Simulation summary

Ta₁₂Sn₃Au intermetallic (space group #202)
functional: DFT-PBEsol
longitudinal speed of sound in a polycrystal: 4.105 km/s
transverse speed of sound in a polycrystal: 1.780 km/s
elastic Debye temperature: 228.4 K

Au₂Sn intermetallic (space group #139), (101) face, slab thickness = 6.8 Å
functional: DFT-r2SCAN
surface energy: 0.40 J/m²

InGaZnO4 (space group R3m), Be substituting for Zn, 1 in 7
functional: PET-OMat-S (machine-learned potential)
substitution energy: -1.80 eV

CdHgZnTe₃ (cadmium mercury zinc telluride) (space group #156), (112̄0) face, slab thickness = 4.5 Å
functional: DFT-r2SCAN
electron affinity: 3.40 eV

B2 RuAl
functional: PBEsol+SOC
density of states within about 0.4 eV of the Fermi level: 0.771 states/eV per atom

La₃LuO₆ (lanthanum lutetium oxide) (space group #8)
functional: DFT-PBEsol
formation energy: -3.46 eV per atom

WMo₂Cr intermetallic (space group #123), niobium atom occupying a molybdenum lattice site (Nb_Mo), sublattice concentration 1/16
functional: rev-vdW-DF2
density of states within about 0.4 eV of the Fermi level: 0.710 states/eV per atom

MnCo₅Ge₃ (manganese cobalt germanide) (space group #193), nickel atom occupying a cobalt lattice site (Ni_Co) (11-fold site), sublattice concentration 1/20
functional: BEEF-vdW
remark: not the ground state
largest spin moment on one atom: 2.794 μB

Sc2Ni6Si, (0001) film, about 11 Å thick (on the ordered crystal's own axes), with Pd for the outermost Ni
functional: DFT-r2SCAN
density of states within about 0.2 eV of the Fermi level: 0.472 states/eV per atom

MgGeNb₂O₈ (space group #8), titanium atom occupying a niobium lattice site (Ti_Nb) (site 2 of 2), sublattice concentration 1/8
functional: r²SCAN+D3(BJ)-ATM
remark: doubtful
net spin moment of the cell: 1 μB

SrBeSbH (space group P3m1), (11-20) surface, 4.2 Å film
functional: DFT-PBEsol
calculated smallest direct gap: 1.651 eV

Fe₄Co₈In₃Ga intermetallic (space group #221)
functional: DFT-PBEsol
volume: 12.3 Å³ per atom

GeNb₂SiSb₂ (space group #115), neutral niobium antisite on the antimony site (Nb_Sb), 24 atoms/cell
functional: optB86b-vdW
density of states within about 0.4 eV of the Fermi level: 0.342 states/eV per atom

Cs2TaBr2I4 (space group C2/m)
functional: DFT-HSE06
density of states within about 0.4 eV of the Fermi level: 0.343 states/eV per atom

V₄Pd intermetallic (space group #69)
functional: PET-OMat-S (machine-learned potential)
volume: 13.8 Å³ per atom

MgZn₂WO₆ (magnesium zinc tungsten oxide) (space group #146), neutral hydrogen interstitial defect (Hᵢ), 40 atoms/cell
functional: RS-DDH
calculated widest gap near the Fermi level: 3.038 eV
calculated gap between filled and empty levels: 1.414 eV
net spin moment of the cell: 1 μB
largest spin moment on one atom: 0.500 μB

In₃Ga₃SSe₅ (space group #8), sheet, 2 ML
functional: HSE06+D3
mean distance to the nearest neighbour: 2.487 Å
height between the outermost atoms: 13.90 Å
mean spacing of the layers: 8.479 Å

CuAuSn intermetallic (space group #139), palladium atom occupying a copper lattice site (Pd_Cu), sublattice concentration 1/10
functional: DFT-r2SCAN
density of states within about 0.4 eV of the Fermi level: 0.300 states/eV per atom

NiV₂O₆ (nickel vanadium oxide) (space group #38)
functional: r²SCAN+rVV10
remark: doubtful
hole mass (harmonic mean over directions): 1.740 m_e

CaRuNiGa₂ intermetallic (space group #119), (100) face, slab thickness = 8.3 Å
functional: DFT-r2SCAN
mean distance to the nearest neighbour: 2.510 Å
distance between the film's outermost nuclei: 6.656 Å
shortest distance between two atoms: 2.346 Å

CdZn3S4 (space group Cm), (010) surface, 9.6 Å film
functional: GAM
ionization energy: 6.19 eV

CdHg4Te5 (space group I-4m2), (100) surface, 6.9 Å film
functional: DFT-r2SCAN
mean distance to the nearest neighbour: 2.799 Å
distance between the film's outermost nuclei: 5.084 Å
shortest distance between two atoms: 2.787 Å

TaRh₃ intermetallic (space group #194)
functional: TM
remark: doubtful: it includes the strain energy of another functional's geometry
formation energy: -0.58 eV per atom

BaCa₂Ti₂H₁₄ (barium calcium titanium hydride) (space group #139), neutral hydrogen vacancy (V_H) (2-fold site), 38 atoms/cell
functional: r²SCAN+rVV10
calculated gap between filled and empty levels: 0.531 eV

ordered PbS₀.₆Se₀.₄(110) surface (space group #139), slab thickness = 9.0 Å
functional: rev-vdW-DF2
remark: doubtful: it includes the strain energy of another functional's geometry
surface energy: 0.41 J/m²

rhombohedral graphite (C), substitutional sulfur impurity (S_C), sublattice concentration 1/64
functional: SevenNet-l3i5 (machine-learned potential)
remark: doubtful: it includes the strain energy of another functional's geometry
substitution energy: 3.07 eV

CuFe₂S₃ (copper iron sulfide) (space group #62), (010) face, slab thickness = 9.6 Å
functional: HISS
remark: doubtful
electron affinity: 5.47 eV

RuIrNi₂Al₄ intermetallic (space group #166), (112̄0) face, slab thickness = 8.3 Å
functional: DFT-HSE06
density of states within about 0.2 eV of the Fermi level: 0.327 states/eV per atom

CaMgS₂ (calcium magnesium sulfide), (001) film, thickness ≈ 8 Å, indices referred to the ordered cell
functional: DFT-HSE06
calculated smallest direct gap: 4.194 eV

Ti₄SiBi₂(101) surface (space group #140), slab thickness = 11.1 Å
functional: DFT-PBEsol
work function: 3.83 eV

Si(110) surface (space group #11), 9.7-Å-thick slab passivated with hydrogen
functional: WC
ionization energy: 4.71 eV

Cr3Si-type Nb₃Si, cobalt atom occupying a niobium lattice site (Co_Nb), sublattice concentration 1/24
functional: DFT (LDA)
density of states within about 0.4 eV of the Fermi level: 0.955 states/eV per atom